First-principles data

Task: estimate the HSE06 ΔSCF on r2SCAN+rVV10 geometries result for a C atom (in C3H9O3Si; bonded to 3 H and O) of the adsorbed product of the step O-SiMe3* + O3 → O-SiMe2(OOOMe)* (earlier: SiMe3(NMe2) binds at O-H and loses NMe2 as HNMe2) on α-cristobalite SiO2(101) with 4.9 single silanols per nm² (coverage 0.61 per nm²) (remark: not checked against measurements; the product may have lower forms).
Answer: core-level C 1s binding-energy shift (relative to C bonded to 3 H and Si in gaseous SiMe3(NMe2)) 2.85 eV

Q: What does r2SCAN ΔSCF on r2SCAN+rVV10 geometries give for a C atom (bonded to 3 H and C; one of 2 alike) of intact adsorbed acetylacetone (enol) on amorphous HfO2 with a surface OH density of 6.7 nm⁻² (coverage 0.84 per nm²) (remark: not checked against measurements; one small patch, and a learned potential made the glass)?
A: The core-level C 1s binding-energy shift (relative to C bonded to 3 H and C in gaseous Hacac, 1.50 Å from its heavy neighbour) is -0.93 eV, the initial-state part of the C 1s shift (relative to C bonded to 3 H and C in gaseous Hacac, 1.50 Å from its heavy neighbour) is 0.27 eV and the final-state (screening) part of the C 1s shift (relative to C bonded to 3 H and C in gaseous Hacac, 1.50 Å from its heavy neighbour) is -1.20 eV.

Task: estimate the PBEsol ΔSCF on r2SCAN+rVV10 geometries result for a C atom (bonded to H, 2 C and Ru, and to 3 Ru of the surface) of intact adsorbed Ru(EtCp)2 on clean (0001) surface of ruthenium (coverage 0.99 per nm²) (remark: not checked against measurements; at best metastable, as a reacted form is lower).
Answer: core-level C 1s binding-energy shift (relative to C bonded to H, 2 C and Ru in gaseous Ru(EtCp)2, 1.43, 1.43 and 2.18 Å from its heavy neighbours, after adding the adsorbate-free surface's work function) 0.88 eV

Q: What does RPBE ΔSCF on r2SCAN+rVV10 geometries give for a C atom (in CH3AlCl; bonded to 3 H and Al) of reacted AlMe2Cl (split into CH3AlCl (on Mo and O) and CH3 (on Mo)) on Mo(110)-(2×1) with 0.5 ML of O in threefold hollow sites (coverage 0.89 per nm²) (remark: not checked against measurements; other products may be lower; the hole is probably overscreened in this small cell)?
A: The core-level C 1s binding-energy shift (relative to C bonded to 3 H and Al in gaseous AlMe2Cl, after adding the adsorbate-free surface's work function) is -0.80 eV.

Task: estimate the PBEsol ΔSCF on r2SCAN+rVV10 geometries result for a C atom (in C3H7Cl2Si; bonded to 3 H and C) of reacted Si(nPr)Cl3 (split into C3H7Cl2Si (on O) and Cl (with no bond to the surface)) on amorphous Al2O3 with a surface OH density of 7.2 nm⁻² (coverage 0.90 per nm²) (remark: not checked against measurements; one small patch, and a learned potential made the glass; the surface is metastable, as it has a lower form; other products may be lower).
Answer: core-level C 1s binding-energy shift (relative to C bonded to 3 H and C in gaseous Si(nPr)Cl3) -0.97 eV